{"compound": "Hf₃TiO₈", "space_group": "I-42m, no. 121", "system": "point defect Hf_Ti", "method": "r²SCAN with HSE06 band edges", "remark": "further charges may be stable", "(+2/0) defect level above the top of the valence band [eV]": 0.69, "(+2/0) defect level below the bottom of the conduction band [eV]": 4.47}
{"compound": "rutile TiO2", "space_group": "P42/mnm", "system": "interstitial Zn, in the growth that favours it most", "method": "r²SCAN with HSE06 band edges", "remark": "further charges may be stable", "defect formation energy with E_F halfway between the VBM and CBM [eV]": -0.82}
{"compound": "GeSb₂Te₄ (0001)/Ag₂O₃ (110) heterostructure", "method": "r²SCAN+rVV10 with HSE06 band edges", "remark": "this method missed its lab check", "conduction band lineup (GeSb₂Te₄ measured from Ag₂O₃) [eV]": 0.02}
{"compound": "Bi₄SnTe₇", "space_group": "P-3m1, no. 164", "system": "holes", "method": "r²SCAN+SOC", "remark": "The undoped crystal's own electrons and holes change the coefficient by 10 μV/K or more up to 10¹⁹ per cm³ at 300 K, up to 10²⁰ at 600 K and up to 10²⁰ at 900 K, and the second set's often at heavier doping and lower temperature too. Those values, of which some even have their sign reversed, hang on the gap, and on giving electrons and holes the same relaxation time. r2SCAN usually makes a gap too narrow. HSE06 gives these bands a gap of 0.06 eV", "thermopower at 300 K for a doping level of 1e+21 cm⁻³ [uV/K]": -9}
{"compound": "ZnAu₂F₁₂", "space_group": "C2/c, no. 15", "method": "r2SCAN", "electric field gradient V_zz at Au [×10²¹ V/m²]": -2.90, "gold electric field gradient (EFG) asymmetry parameter": 0.31}
{"compound": "silver selenite", "space_group": "P2₁/c, no. 14", "system": "point defect Cd_Ag, on the 4e position, fractional coordinates 0.23, 0.08, 0.13", "method": "r²SCAN with HSE06 band edges", "(+1/-1) defect level below the bottom of the conduction band [eV]": 0.50}
{"compound": "NbVPd₂", "space_group": "P4/mmm, no. 123", "method": "r2SCAN", "θ_CW [K]": -1060}
{"compound": "Y3Au2Zn", "space_group": "P4/mmm", "system": "197Au Mössbauer spectrum", "method": "r2SCAN", "quadrupole splitting ΔE_Q of Au [mm/s]": -0.38, "electric field gradient V_zz at Au [×10²¹ V/m²]": -3.62, "gold electric field gradient (EFG) asymmetry parameter": 0.00}